formula  space group  functional  result
Ba4Sr  I4/m  r2SCAN  slope of ln(magnetic moment) vs. ln(volume) -0.16; bulk modulus 8.9 GPa
Zr4FeCo  I422  r2SCAN  slope of ln(magnetic moment) vs. ln(volume) 3.78; bulk modulus 110 GPa
Sc2FeGe2  C2/m  r2SCAN  slope of ln(magnetic moment) vs. ln(volume) 1.21; bulk modulus 102 GPa
V2Pd5Pt5  C2/m  r2SCAN  slope of ln(magnetic moment) vs. ln(volume) 3.81; bulk modulus 215 GPa
ordered La2Ga0.5Al0.5  C2/m  r2SCAN  slope of ln(magnetic moment) vs. ln(volume) 1.83; bulk modulus 32.5 GPa
Ti3Mn2Ru  P4/mmm  r2SCAN  slope of ln(magnetic moment) vs. ln(volume) 5.50; bulk modulus 103 GPa
La4YAg  P4/mmm  r2SCAN  slope of ln(magnetic moment) vs. ln(volume) 1.44; bulk modulus 31.3 GPa
ordered Ba1.5Ca0.5Zn  P4mm  r2SCAN  slope of ln(magnetic moment) vs. ln(volume) 2.62
Nb2V4Mo3  C2/m  r2SCAN  slope of ln(magnetic moment) vs. ln(volume) 13.7; bulk modulus 194 GPa
W4FeIr5  P4/mmm  r2SCAN  slope of ln(magnetic moment) vs. ln(volume) 0.59; bulk modulus 334 GPa
ScHfCuGa  F-43m  r2SCAN  slope of ln(magnetic moment) vs. ln(volume) 0.66; bulk modulus 112 GPa
BaGaF6  R-3m  r2SCAN  slope of ln(magnetic moment) vs. ln(volume) 0.06; bulk modulus 60.9 GPa